First-principles data

(101) surface of α-cristobalite SiO2 with 4.9 Q³ silanols/nm², band of the Si-O stretch of OH bonded to Si (mixed with the motion of the slab's own bonds; 2 modes per cell) at the reacting site after the step O-HfI3* + H2O → O-HfI2(OH)* + HI (earlier: HfI4 binds at O-H and loses I as HI), cell covering 1.6 square nanometres
functional: rev-vdW-DF2
remark: such values missed their lab check in r2SCAN+rVV10; the product may have lower forms
harmonic vibrational frequency (intensity-weighted average): 952 cm⁻¹